| Compound | Space group | Case | Theory | Remark | Result |
|---|---|---|---|---|---|
| Sr2MgGe2O7 | P-421m | interstitial H, in the growth that favours it most | r2SCAN with HSE06 band edges | further charges may be stable | formation energy with Fermi level at valence band top (charge +1) -2.34 eV; formation energy with Fermi level at valence band top (charge -1) 5.69 eV |
| Rh2O3(II)-type indium oxide | - | V_O, site 4c at 0 0.96 0.25, in the growth that favours it most | r2SCAN with HSE06 band edges | further charges may be stable | formation energy with Fermi level at valence band top (charge +2) -4.21 eV; formation energy with Fermi level at valence band top (charge +1) -1.79 eV; formation energy with Fermi level at valence band top (charge 0) 0.67 eV |
| Ti(SeO3)2 | P21/c | Cl on O's site, site 4e at 0.1 0.05 0.75, in the growth that favours it most | r2SCAN with HSE06 band edges | further charges may be stable | formation energy with Fermi level at valence band top (charge +1) -1.03 eV |
| barium tin niobium oxide Ba6SnNb4O18 | R-3m | V_Ba, site 6c at 0 0 0.36, in the growth that favours it most | r2SCAN with HSE06 band edges | further charges may be stable | formation energy with Fermi level at valence band top (charge +2) 2.73 eV; formation energy with Fermi level at valence band top (charge 0) 4.49 eV; formation energy with Fermi level at valence band top (charge -2) 5.65 eV |
| takedaite (calcium orthoborate) | - | Pr_Ca, in the growth that favours it most | r2SCAN with HSE06 band edges | - | formation energy with Fermi level at valence band top (charge +1) -3.89 eV; formation energy with Fermi level at valence band top (charge -1) 6.94 eV |
| β-calcium tetraborate | - | F_O, site 2a at 0 0.78 0.6, in the growth that favours it most | r2SCAN with HSE06 band edges | further charges may be stable | formation energy with Fermi level at valence band top (charge +1) -2.89 eV; formation energy with Fermi level at valence band top (charge -1) 8.46 eV |
| delta-bismuth triborate | - | Sn_Bi, in the growth that favours it most | r2SCAN with HSE06 band edges | - | formation energy with Fermi level at valence band top (charge +1) -0.61 eV; formation energy with Fermi level at valence band top (charge 0) 1.33 eV; formation energy with Fermi level at valence band top (charge -1) 3.58 eV |
| lanthanum selenite | Pnma | Hf_La, in the growth that favours it most | r2SCAN with HSE06 band edges | - | formation energy with Fermi level at valence band top (charge +2) -0.13 eV; formation energy with Fermi level at valence band top (charge +1) -0.48 eV; formation energy with Fermi level at valence band top (charge 0) 2.77 eV; formation energy with Fermi level at valence band top (charge -1) 5.39 eV; formation energy with Fermi level at valence band top (charge -2) 9.36 eV; formation energy with Fermi level at valence band top (charge -3) 13.06 eV |
| Ba6 S2 Se1 Te3 | C2/m | H_i, in the growth that favours it most | r2SCAN+rVV10 with HSE06 band edges | - | formation energy with Fermi level at valence band top (charge +1) 0.35 eV; formation energy with Fermi level at valence band top (charge 0) 2.17 eV; formation energy with Fermi level at valence band top (charge -1) 2.89 eV |
| indium arsenide | - | Cd_In, in the growth that favours it most | r2SCAN+rVV10 with HSE06 band edges | - | formation energy with Fermi level at valence band top (charge 0) 0.72 eV; formation energy with Fermi level at valence band top (charge -1) 0.74 eV |
| Au1 Ba1 F1 S1 | Cmme | Sr_Au, in the growth that favours it most | r2SCAN with HSE06 band edges | further charges may be stable | formation energy with Fermi level at valence band top (charge +1) 1.27 eV; formation energy with Fermi level at valence band top (charge -1) 5.98 eV |
| P2 S6 Sr2 | P21/c | N_S, site 4e at 0.09 0.2 0.94, in the growth that favours it most | r2SCAN with HSE06 band edges | - | formation energy with Fermi level at valence band top (charge +1) 1.87 eV; formation energy with Fermi level at valence band top (charge 0) 2.52 eV; formation energy with Fermi level at valence band top (charge -1) 3.79 eV |